Compound; System; Functional; Remark; Interstitial-solute segregation energy to the NiSi2 fracture surface from bulk NiSi2 (negative for favorable segregation) [eV]
NiSi2(111)/3C-SiC(111) coincidence interface (Si/Si termination) containing interstitial C; A = 1.13 nm² per solute, coincidence lattice of 9:13 surface meshes, azimuthal rotation 13.9°, SiC strained by 2.9% and 2.9%; DFT-r2SCAN; "not checked against measurements; an idealized interface, with no sites tried inside the SiC; the conductor would break within itself first"; -1.52